{"compound": "β-phase Si3N4 (0001) surface with areal densities of 6.0 NH2/nm² and 6.0 NH/nm²", "system": "band of the skeletal bend at C bonded to O and Ru (mixed with the antisymmetric Ru-C stretch of C bonded to O and Ru; skeletal bend at Ru bonded to six C and N; the lower in wavenumber of 2 such; one mode per cell) at the reacting site after the step Ru(chd)(CO)3 → Ru(chd)(CO)2* + CO (chd = 1,3-cyclohexadiene), 1.5 nm² per periodic cell", "method": "r2SCAN+rVV10", "remark": "not checked against measurements; the product may have lower forms", "surface-normal component of the infrared intensity per cell [km/mol]": 0.0}
{"compound": "clean Ru(0001) surface", "system": "band of the antisymmetric Ru-C stretch of C bonded to two C and four Ru (mixed with the antisymmetric Ru-C stretch of CH bonded to two C and two Ru; one mode per cell) at the reacting site after the step RuCp2 → C10H9Ru* + H* (RuCp2 dissociates at a C-H bond of a ring), 1.0 nm² per periodic cell", "method": "GGA-PBEsol", "remark": "not checked against measurements; the product may have lower forms", "surface-normal component of the infrared intensity per cell [km/mol]": 4.3}
{"compound": "α-cristobalite SiO2(101) with 4.9 single silanols per nm²", "system": "band of the O-C stretch of CH3 bonded to O (mixed with the Hf-O stretch of O bonded to C and Hf; the highest in wavenumber of 3 such; one mode per cell) at the reacting site before the step O-Hf(OMe)3* → O-HfH(OMe)2* + H2C=O (earlier: Hf(OMe)4 monomer binds at O-H and loses OMe as MeOH), 1.6 nm² cell", "method": "GGA-PBEsol", "remark": "not checked against measurements", "surface-normal component of the infrared intensity per cell [km/mol]": 170}
{"compound": "hydroxylated m-HfO2(-111) (2.3 terminal OH and 2.3 μ-OH per nm²)", "system": "band of the Hf-O stretch of O bonded to Hf and Ta (mixed with the antisymmetric Hf-O stretch of O bonded to three Hf and Ta; one mode per cell) at the reacting site after the step O-H* + TaCl5 → O-TaCl4* + HCl, 1.3 nm² per periodic cell", "method": "GGA-PBEsol", "remark": "not checked against measurements; the product may have lower forms", "surface-normal component of the infrared intensity per cell [km/mol]": 0.5}
{"compound": "bare amorphous InGaZnO4", "system": "band of the symmetric Zn-O stretch of O bonded to Al and three Zn (mixed with the motion of the slab's own bonds; one mode per cell) at the reacting site before the step AlMe2* → AlMe* + Me* (earlier: AlMe3 monomer dissociates at its bond to Me), 1.2 nm² cell", "method": "GGA-PBEsol", "remark": "not checked against measurements; one small patch, and a learned potential made the glass; less sure, as it couples to atoms that were held; rough, from few k-points", "infrared intensity per cell, sum of the two in-plane polarizations [km/mol]": 100}
{"compound": "clean Ir(111) surface", "system": "band of the in-plane vibration of H bonded to three Ir (the lower in wavenumber of 2 such; one mode per cell) at the reacting site after the step Ru(EtCp)2 → C14H17Ru* + H* (Ru(EtCp)2 dissociates at a C-H bond of an ethyl's CH3), 1.0 nm² per periodic cell", "method": "r2SCAN+rVV10", "remark": "not checked against measurements; the product may have lower forms", "surface-normal component of the infrared intensity per cell [km/mol]": 0.0}
{"compound": "clean Ge(001)-(2×1) surface", "system": "band of the scissor of SiH2 bonded to C and Ge (one mode per cell) at the reacting site after the step SiH3CH3(g) → SiH2CH3* + H* (at the two atoms of one dimer (bare Ge and bare Ge)), 2.6 nm² per periodic cell", "method": "GGA-PBEsol", "remark": "not checked against measurements; the product may have lower forms; rough, from few k-points", "infrared intensity per cell, sum of the two in-plane polarizations [km/mol]": 87}
{"compound": "saturated AlN(10-10) with one Al–OH bond per topmost Al and one N–H bond per topmost N", "system": "band of the bend of OH bonded to Al (the lower in wavenumber of 2 such; one mode per cell) at the reacting site after the step O-H* + MoO2Cl2 → O-MoO2Cl* + HCl, 0.9 nm² per periodic cell", "method": "r2SCAN+rVV10", "remark": "not checked against measurements; the product may have lower forms", "surface-normal component of the infrared intensity per cell [km/mol]": 10}
{"compound": "hydrogen-terminated silicon (100)-(2×1) with one hydrogen atom at each end of every dimer", "system": "band of the bend of SiH bonded to three Si (8 modes per cell) at the reacting site before the step Si-H* + Mo(NtBu)2(NMe2)2 → Si-Mo(NtBu)2(NMe2)* + HNMe2, 1.2 nm² per periodic cell", "method": "GGA-PBEsol", "remark": "not checked against measurements; rough, from few k-points", "infrared intensity per cell, sum of the two in-plane polarizations [km/mol]": 2300}
{"compound": "Si0.5Ge0.5(100) with OH bonded to each dimer's Si and H bonded to its Ge, alternating from side to side along the dimer row", "system": "band of the Ge-H stretch of GeH bonded to Ge and two Si (one mode per cell) at the reacting site before the step O-H* + MoO2Cl2 → O-MoO2Cl* + HCl, 1.2 nm² per periodic cell", "method": "GGA-PBEsol", "remark": "not checked against measurements; one random arrangement of the alloy; rough, from few k-points", "infrared intensity per cell, sum of the two in-plane polarizations [km/mol]": 45}
{"compound": "clean Rh(111) surface", "system": "band of the C-O stretch of CO bonded to three Rh (one mode per cell) at the reacting site after the step CoCp(CO)2 → Co(C5H5)(CO)* + CO*, 1.0 nm² per periodic cell", "method": "rev-vdW-DF2", "remark": "not checked against measurements; the product may have lower forms", "surface-normal component of the infrared intensity per cell [km/mol]": 51}
{"compound": "bare Mo(110)", "system": "band of the antisymmetric deformation of CH3 bonded to Ga and Mo (the higher in wavenumber of 2 such; one mode per cell) at the reacting site after the step GaMe3 → GaMe2* + Me*, 1.1 nm² cell", "method": "rev-vdW-DF2", "remark": "not checked against measurements; the product may have lower forms", "surface-normal component of the infrared intensity per cell [km/mol]": 0.8}